Simulation summary

With r²SCAN on HSE06 geometries, we obtain for a vacancy of In next to interstitial H in bixbyite In2O3 (Ia-3) (charge -1, spin 1/2, on the In site with 6 O at a mean 2.19 Å, about C1 symmetry, nucleus: O with 3 In at 2.18 to 2.29 Å, with the most spin) (remark: this charge is never the stable one) a quadrupole coupling eQVzz/h of ¹⁷O of -11.5 MHz and a net spin on the atom (in its Voronoi cell) of 0.801 electrons.
Calculations on the gas-phase reaction [Mg(vinyl)2]2 → 2 Mg(vinyl)2 with a collision-limit estimate on r²SCAN-D4//PBE0-D3(BJ) (remark: not checked against measurements) yield a log10 of an upper bound on the high-pressure rate constant in s⁻¹ (200 °C) of 3.2, a log10 of an upper bound on the high-pressure rate constant in s⁻¹ (300 °C) of 6.1 and a log10 of an upper bound on the high-pressure rate constant in s⁻¹ (400 °C) of 8.1.
Calculations on LuSi (Cmcm) with RPBE + Boltzmann transport (remark: the same calculation in r2SCAN missed its lab check) yield an electron mean free path at 295 K, as ρλ over the phonon-limited resistivity (along a) of 8.32 nm, an electron mean free path at 295 K, as ρλ over the phonon-limited resistivity (along b) of 9.43 nm, an electron mean free path at 295 K, as ρλ over the phonon-limited resistivity (along c) of 7.67 nm, a current-weighted electron mean free path at 295 K (along a) of 8.43 nm, a current-weighted electron mean free path at 295 K (along b) of 9.77 nm and a current-weighted electron mean free path at 295 K (along c) of 8.26 nm.
With LDA, we obtain for AlN (wurtzite), Mg content 16.7% and Si content 16.7% of cation sites ((0001) film, biaxial strain ε = -1%, one quasi-random cation arrangement in an Al32Mg8Si8N48 cell) (remark: the same calculation in r2SCAN+rVV10 missed its lab check) an electromechanical coupling kt² of 5.9 %.
With r²SCAN, we obtain for GaN (wurtzite), Mg content 25% and W content 8.33% of cation sites (σ = 0, single SQS configuration, Ga32Mg12W4N48) (remark: not checked against measurements) a static permittivity perpendicular to c (at fixed strain) of 11.31 and a static permittivity along c (at fixed strain) of 12.56.
With r²SCAN-D4//ωB97X-D3(BJ), we obtain for electron-impact ion-pair formation from gas-phase W(CO)3(N2) producing W(CO)2(N2)⁻ and CO⁺ (remark: not checked against measurements) a thermochemical threshold energy at 0 K of 14.61 eV.
With harmonic transition-state theory on optB88-vdW//rev-vdW-DF2, we obtain for the reaction cyclo[C(CHC)CHCHCHCHCH]* + O* → cyclo[C(CC)CHCHCHCHCH]* + OH* on Ru(10-15) (remark: the same calculation in rev-vdW-DF2 missed its lab check on barriers) a log10 of the forward rate constant in s⁻¹ (200 °C, per site at unit coverages) of -4.1, a log10 of the forward rate constant in s⁻¹ (300 °C, per site at unit coverages) of -1.1, a log10 of the forward rate constant in s⁻¹ (400 °C, per site at unit coverages) of 1.1 and a log10 of the backward rate constant in s⁻¹ (300 °C, per site at unit coverages) of 2.7.
Calculations on an O atom (neighbours Ga at 1.82 Å (which has 4 O), Ga at 1.87 Å (3 O), In at 2.08 Å (5 O); 2.58 Å from the defect) at an O vacancy holding one H (charge -1; as H on metal; the missing O was bonded to 1 In and 2 Ga; nearest metals Ga at 1.6 Å, In at 1.6 Å, Ga at 2.2 Å, In at 3.1 Å and Ga at 3.6 Å) in amorphous InGaZnO4 generated with a cooling rate of 3 K/ps with LAK ΔSCF on r²SCAN geometries (remark: not checked against measurements; a learned potential made the glass; metals trap two of the electrons, and in HSE06 such forms are almost never as stable as charge +1; without the cell's charged background, about 0.2 eV higher per unit of positive charge) yield a core-level O 1s binding-energy shift (relative to its element's mean in the defect-free film) of 0.07 eV.